Simulation summary

Formula; Symmetry; Method; Calculated bandgap [eV]
In3As2; P-3m1, no. 164; HSE06; 0.00